DFT results

According to MACE-MPA-0 (machine-learned potential), tetragonal ordered Cd0.8Zn0.2O [I4, tetragonal] has a mean atomic volume of 12.9 Å³/atom.

According to LDA, orthorhombic intermetallic Li5AgCu4 [Cmmm, orthorhombic] (-2.25% uniaxial strain along [100]) has a mean atomic volume of 12.5 Å³/atom.

At the OFR2 level, tetragonal intermetallic Cr2Pt3 [I4/mmm, tetragonal] (remark: doubtful) shows a mean atomic volume of 13.6 Å³/atom.

At the r2SCAN level, tetragonal SrAgO2 (strontium silver oxide) [P4/mmm, tetragonal] (-0.8% uniaxial strain along [001]) shows a mean atomic volume of 14.7 Å³/atom.